| Formula | Space group | Case | Method | Remark | Formation energy (charge +1, Fermi level at VBM) [eV] | Formation energy (charge 0, Fermi level at VBM) [eV] | Formation energy (charge -1, Fermi level at VBM) [eV] |
|---|---|---|---|---|---|---|---|
| SnGe3O8 | Immm | Al on Sn's site, in the growth that favours it most | r2SCAN with HSE06 band edges | further charges may be stable | 1.49 | 1.08 | 2.05 |